First-principles data

Crystal	Symmetry	System	Method	Surface energy [J/m²]
(110)-oriented Ti4TaN4 surface	I4/m, #87	TiN termination above TiN and Ta	r2SCAN	2.5
(010)-oriented Rb4P2S6·6H2O surface	P2_1/c, #14	2 H (out of SH2) termination above O (out of RbO), Rb (out of RbO), S (out of SH2), Rb, H, HO, S, O, S, H, H, 2 P, H, H, S, O, S, HO, H, Rb, SH2, RbO, RbO, SH2 and Rb	r2SCAN	0.2